DFT results

r2SCAN predicts that Ca2Tl4Cs3Cl11 (space group Imm2) has a heat of formation of -2.0 eV/atom.
r2SCAN gives Ti2Ba2SiO8 (space group Cm) a heat of formation of -3.3 eV/atom.
rev-vdW-DF2 predicts that niobium oxide diiodide (space group C2) has a heat of formation of -1.4 eV/atom.